First-principles data

compound & symmetry & case & theory & remark & result \\
\hline
ScAgF4 & P21/c & - & r2SCAN & - & cell length a 5.923 Å; cell length b 5.211 Å; c-axis length 5.623 Å; crystallographic density D_x 4.439 g/cm3; mean distance to the closest neighbouring atom 2.052 Å; lattice angle β of the conventional cell 99.45 degrees \\
D03 triiron silicide & - & Be_{Si} center, 1 out of 8 & mBEEF & doubtful & cell spin magnetic moment 50.57 μ_B \\
La2Ga2Sn & P4/mbm & neutral Sn vacancy, 30-atom cell & HSE03 & - & density of states within about 0.4 eV of the Fermi energy 0.571 states/eV per atom \\
Co₃FeSc₂ & P6₃/mmc, hexagonal & (101̄0) surface, film 8.4 angstroms in thickness & HSE06 & doubtful: it includes the strain energy of another functional's geometry & surface formation energy 1.65 J/m² \\
Ge₂IrTi₂ & P4/mnc, tetragonal & (100) surface, film 12.8 angstroms in thickness & HSE03 & - & computed bandgap 0.00 eV \\
Al₅CuNi₄ & P4/mmm, tetragonal & - & PBEsol & - & heat of formation -0.59 eV atom⁻¹ \\
CaMg₂MnSe₄ & Fmmm, orthorhombic & Bi_{Se} center (next to 1 Ca, 4 Mg and 1 Mn), 1 out of 16 & LDA & - & cell spin magnetic moment 0.992 μ_B; max. atomic spin moment m_s 4.333 μ_B \\
AsS₃Sc & P2₁/m, monoclinic & - & HSE06+D3(BJ) & - & m_h* (harmonic average over directions) 0.580 m₀; G_H 24.58 GPa; isotropic Young's modulus in the Voigt–Reuss–Hill (VRH) scheme 62.27 GPa; highest Gamma-point phonon wavenumber of the calculated cell 383.2 cm^-1; Poisson's ratio (Hill) 0.267 \\
CaNi₄O₈ & R3̄m, rhombohedral & P_{O} center (site 2 of 2), 3.12% P substitution & PBEsol & doubtful: the moment doesn't fit the electron count, so bands are partly filled on this k-mesh & density of states within about 0.4 eV of the Fermi energy 0.558 states/eV per atom; spin polarisation of the electronic states near the Fermi level 36.21 %; cell spin magnetic moment 6.652 μ_B; max. atomic spin moment m_s 1.261 μ_B \\
N₄VZr₄ & I4/m, tetragonal & - & PBEsol+DMFT & - & computed bandgap 0.00 eV \\
B₂Co₅Ti₃ & P4/mbm, tetragonal & - & LDA & - & density of states within about 0.4 eV of the Fermi energy 0.698 states/eV per atom \\
AlCaGa₂InIr & Pmma, orthorhombic & - & r2SCAN+SOC & - & density of states within about 0.4 eV of the Fermi energy 0.258 states/eV per atom \\